{"formula": "cubic K2NaZnF6(110) surface", "sg": "Fm-3m, No. 225", "case": "5.9 Å slab", "xc": "BEEF-vdW", "DOS within ~0.2 eV of EF [states/eV per atom]": 0.730}
{"formula": "HfTa2Nb2", "sg": "R-3m", "case": "(0001) surface, 9.5 Å film", "xc": "r2SCAN+SOC", "DOS within ~0.2 eV of EF [states/eV per atom]": 1.349}
{"formula": "Ti2V3C4", "sg": "C2/m", "case": "(001) surface, 6.3 Å film", "xc": "r2SCAN meta-GGA", "DOS within ~0.2 eV of EF [states/eV per atom]": 0.688}
{"formula": "ThIrBi", "case": "(110) film, about 7 Å thick, with La for the outermost Th", "xc": "DFT (PBEsol)", "DOS within ~0.2 eV of EF [states/eV per atom]": 0.851}
{"formula": "TiSn3S2Se6", "sg": "Cm", "case": "sheet, 2 layers", "xc": "rVV10", "DOS within ~0.2 eV of EF [states/eV per atom]": 0.171}
{"formula": "FeCu2Al4", "sg": "I4/mmm", "xc": "DFT (PBEsol)", "DOS within ~0.2 eV of EF [states/eV per atom]": 0.468}
{"formula": "tetragonal Hf2PdGe2(100) surface", "sg": "P4/mbm, No. 127", "case": "13.1 Å slab", "xc": "HSE06 hybrid DFT", "DOS within ~0.2 eV of EF [states/eV per atom]": 0.380}
{"formula": "trigonal Ir7Rh2(11-20) surface", "sg": "P-31m, No. 162", "case": "4.7 Å slab", "xc": "DFT (PBEsol)", "DOS within ~0.2 eV of EF [states/eV per atom]": 1.582}
{"formula": "tetragonal Zr5VRu4", "sg": "P4/mmm, No. 123", "xc": "DFT (PBEsol)", "remark": "not the ground state; doubtful", "DOS within ~0.2 eV of EF [states/eV per atom]": 0.679}
{"formula": "orthorhombic PtTe5(100) surface", "sg": "Cmmm, No. 65", "case": "8.2 Å slab", "xc": "optB86b-vdW", "remark": "doubtful", "DOS within ~0.2 eV of EF [states/eV per atom]": 0.624}
{"formula": "orthorhombic CoPt3Ni3(010) surface", "sg": "Imm2, No. 44", "case": "7.2 Å slab", "xc": "r2SCAN meta-GGA", "DOS within ~0.2 eV of EF [states/eV per atom]": 0.929, "spin polarization near EF [%]": -63.10, "maximum site-projected spin moment [μB]": 2.183}
{"formula": "Ta2Nb", "sg": "I4/mmm", "xc": "TASK", "DOS within ~0.2 eV of EF [states/eV per atom]": 1.272, "average Fermi velocity [10⁵ m/s]": 5.292}